First-principles data

According to HSE06, Hf2NiSn3 (R-3m, no. 166) (keeping the Hf2NiAl3 lattice) has a lowest zone-centre optic mode frequency (negative when imaginary) of -41.77 cm⁻¹.
According to r²SCAN, Li4SnSiS6 (Cm, no. 8) has a lowest zone-centre optic mode frequency (negative when imaginary) of 80.83 cm⁻¹.
At the GGA-PBEsol level, Li2In2Se3Te (C2, no. 5) shows a lowest zone-centre optic mode frequency (negative when imaginary) of 51.66 cm⁻¹, an average ε∞ of 6.503 and a n∞ (orientational average) of 2.550.
At the GGA-PBEsol level, rutile tin(IV) oxide (+3% equibiaxial strain in (100), other strain components zero) shows a lowest zone-centre optic mode frequency (negative when imaginary) of 134.1 cm⁻¹.
According to GGA-PBEsol, BaPdSiGe2 (I4mm, no. 107) (+3% biaxial strain parallel to (100)) has a lowest zone-centre optic mode frequency (negative when imaginary) of 97.03 cm⁻¹.
According to PET-OMat-S (machine-learned potential), InGeTe2 (R-3m) (+1% uniaxial strain along [1-100]) has a lowest zone-centre optic mode frequency (negative when imaginary) of 43.67 cm⁻¹.
According to r²SCAN, WMoPt4 (P4/mmm) (+0.8% uniaxial strain along [001]) has a lowest zone-centre optic mode frequency (negative when imaginary) of 41.85 cm⁻¹.
At the optPBE-vdW level, mercury(II) telluride (HgTe) (P4_2/mnm, no. 136) (+1.5% equibiaxial strain in (001), other strain components zero) shows a lowest zone-centre optic mode frequency (negative when imaginary) of -25.22 cm⁻¹.
At the HSE06 level, TiVSi (P4/nmm, no. 129) shows a lowest zone-centre optic mode frequency (negative when imaginary) of 171.7 cm⁻¹.
According to GGA-PBEsol, TiSiC2 (P-4m2) has a lowest zone-centre optic mode frequency (negative when imaginary) of 137.5 cm⁻¹.
At the PET-OMat-S (machine-learned potential) level, Hg6S3Se2Te (R3m, no. 160) shows a lowest zone-centre optic mode frequency (negative when imaginary) of 17.19 cm⁻¹.
According to HSE06, SrPtGa3 (I4mm, no. 107) (pressure: 5 GPa) has a lowest zone-centre optic mode frequency (negative when imaginary) of 79.20 cm⁻¹.
At the GGA-PBEsol level, HfPtCu2 (P4/mmm, no. 123) shows a lowest zone-centre optic mode frequency (negative when imaginary) of 88.40 cm⁻¹.
According to PET-OMAD-S (machine-learned potential), In2Al2N3Sb (C2) has a lowest zone-centre optic mode frequency (negative when imaginary) of 99.06 cm⁻¹.
At the GGA-PBEsol level, Ni2Cd3 (P-3m1) shows a lowest zone-centre optic mode frequency (negative when imaginary) of 92.39 cm⁻¹.
According to PET-MAD-S 1.6 (machine-learned potential), ZrTiW2Si2 (P4mm, no. 99) has a lowest zone-centre optic mode frequency (negative when imaginary) of 130.0 cm⁻¹.
According to PET-OMAD-S (machine-learned potential), In4Ga3P2As5 (R3m, no. 160) has a lowest zone-centre optic mode frequency (negative when imaginary) of 26.69 cm⁻¹, a lattice thermal conductivity (κxx + κyy + κzz)/3 at 300 K of 11.04 W/m-K, a phonon thermal conductivity κph in the plane normal to c at 300 K of 11.80 W/m-K, a κL along the c axis at 300 K of 9.502 W/m-K and a mean κ_lat of the monoisotopic crystal at T = 300 K of 11.09 W/m-K.
According to rVV10, Zr2SSeTe2 (P3m1) (on the lattice of Mo2SSeTe2) has a lowest zone-centre optic mode frequency (negative when imaginary) of 30.00 cm⁻¹.
At the BLYP level, zinc-blende GaSb (F-43m) (+6.75% shear strain between [110] and [001]) shows a lowest zone-centre optic mode frequency (negative when imaginary) of 183.4 cm⁻¹.
According to GGA-PBEsol, B4PAsSb2 (Pmm2, no. 25) (pressure: 4 GPa) has a lowest zone-centre optic mode frequency (negative when imaginary) of 107.8 cm⁻¹.
According to MACE-MPA-0 (machine-learned potential), BaCo2F6 (P-31m, no. 162) (+2.4% strain along the [11-20] axis, no transverse cell relaxation) has a lowest zone-centre optic mode frequency (negative when imaginary) of 80.80 cm⁻¹.
According to WC, HgYAuGa (F-43m) has a lowest zone-centre optic mode frequency (negative when imaginary) of 86.82 cm⁻¹.
At the GGA-PBEsol level, Ga3AlPAs3 (Pmm2, no. 25) (+1.5% biaxial strain parallel to (001)) shows a lowest zone-centre optic mode frequency (negative when imaginary) of 72.74 cm⁻¹.
At the HSE06 level, LaThN2I (P2_1/m, no. 11) (pressure: 2 GPa) shows a lowest zone-centre optic mode frequency (negative when imaginary) of 40.63 cm⁻¹.
At the EAM (force field) level, B19 TiAu (Pmma) (-3% biaxial strain in the (100) plane) shows a lowest zone-centre optic mode frequency (negative when imaginary) of 50.83 cm⁻¹.
At the HSE06 level, Cs2Pb2I2Cl3Br (Amm2, no. 38) (+5.4% shear deformation between [100] and [001]) shows a lowest zone-centre optic mode frequency (negative when imaginary) of 11.14 cm⁻¹.
At the r²SCAN level, Cu3Au2Sn (C2/m, no. 12) (-3% biaxial strain parallel to (010)) shows a lowest zone-centre optic mode frequency (negative when imaginary) of 64.00 cm⁻¹.
At the optB88-vdW level, tetragonal potassium metaniobate (-4.5% strain along the [001] axis, no transverse cell relaxation) shows a lowest zone-centre optic mode frequency (negative when imaginary) of -195.9 cm⁻¹.
According to r²SCAN, HfV4W (F-43m, no. 216) (keeping the TiV4W lattice) has a lowest zone-centre optic mode frequency (negative when imaginary) of 160.5 cm⁻¹.
At the SevenNet-0 (machine-learned potential) level, Hf3TaN3 (R3m, no. 160) shows a lowest zone-centre optic mode frequency (negative when imaginary) of 52.82 cm⁻¹.
At the GGA-PBEsol level, In3AlSb3As (Cm) (-1.5% uniaxial strain along [100], other dimensions held) shows a lowest zone-centre optic mode frequency (negative when imaginary) of 40.87 cm⁻¹.
According to GGA-PBEsol, YAgZrS4 (Imma, no. 74) has a lowest zone-centre optic mode frequency (negative when imaginary) of 45.84 cm⁻¹, a lattice thermal conductivity (κxx + κyy + κzz)/3 at 300 K of 2.260 W/m-K and a mean κ_lat of the monoisotopic crystal at T = 300 K of 2.265 W/m-K.